Calculated properties

| Formula | Symmetry | Method | E<sub>form</sub> [eV per atom] |
|---|---|---|---|
| Gd7Cu16TiO32 | P1 | r2SCAN+U | -1.9 |
| calcium erbium tantalum oxide Ca2ErTaO6 | R3, rhombohedral | r²SCAN | -3.5 |